Formula & System & Method & Remark & Result \\
\hline
OH-terminated amorphous InGaZnO$_4$ (6.9 OH/nm²) & reaction O-Ta(NMe2)4* + H2O → O-Ta(NMe2)3(OH)* + HNMe2 (co-reactant's ligand exchange; following O-H* + Ta(NMe2)5 → O-Ta(NMe2)4* + HNMe2; the grafted Ta is bonded to two O of the surface), 1.16 nm² surface cell & transition-state theory on rev-vdW-DF2//r²SCAN+rVV10 & r2SCAN+rVV10 missed its lab check on barriers; a higher saddle may lie on the way; a lower path may exist; one patch of a glass that a learned potential made; the barrier may be largely the molecule's release from another site & log10 k$_{ads}$→TS (k in s⁻¹) at 300 °C 1.8; log10 k$_{ads}$→TS (k in s⁻¹) at 400 °C 3.5 \\
amorphous In-Zn-O with In:Zn = 2:1 & In atom (bonded to 5 O at 2.04 to 2.18 Å), melt-quench model no. 1, without defects & HSE06 on r²SCAN geometries & such values missed their lab check, which had only other elements; a learned potential made the glass & indium-115 quadrupolar coupling C_Q 289 MHz \\
dissociative attachment of a free electron to LuF$_3$ (gas phase, products LuF$_2$⁻ and F) & - & B2GP-PLYP-D3(BJ)//ωB97X-D3(BJ) & not checked against measurements & thermochemical threshold at 0 K 5.05 eV \\
gaseous Ge(vinyl)2⁻ & doublet, anion of: divinylgermanium & ωB97X-D3(BJ) & - & stockholder (Hirshfeld) charge on Ge -0.22 e; Hirshfeld charge on each vinyl ligand -0.39 e; Ge Hirshfeld spin population 0.62; Hirshfeld spin population on each vinyl ligand 0.19 \\